DFT results

| formula | symmetry | case | method | result |
|---|---|---|---|---|
| PbGaF7 | C2/m | - | hybrid DFT (HSE06) | calculated band gap 3.80 eV |
| Heusler Ni2TiGa | - | C_{i} | DFT (r2SCAN) | C binding energy (one added atom) -1.57 eV; change in cell volume induced by one extra carbon atom 9.1 Å³; total magnetic moment of the cell with one extra C atom relative to the pristine cell 0.00 μB |
| Nb2CoOsSn2 intermetallic | #122 | (1 1 1) slab | DFT (r2SCAN) | surface energy γ 1.94 J m⁻² |
| CsInO2 (cesium indium oxide) | #122 | - | hybrid DFT (HSE06) | calculated smallest direct gap 3.42 eV; calculated Eg^SOC 3.42 eV; ρ_calc 5.47 g/cm3; energy above the lowest-energy combination of other phases -21 meV per atom |